{"compound": "[Au(SO4)(OH)]2− in water", "system": "linear, singlet, ligand bound by 1 sulfuryl O; ligand, in any protonation state: sulfate", "method": "B3LYP-D4/C-PCM with 12 explicit outer waters", "mean Au–O(sulfuryl) bond length [angstrom]": 2.062, "d_avg(Au–OH) [angstrom]": 2.017, "number of H-bonds donated by the solute to the outer waters": 0.00, "number of hydrogen bonds accepted from outer-sphere water molecules": 8}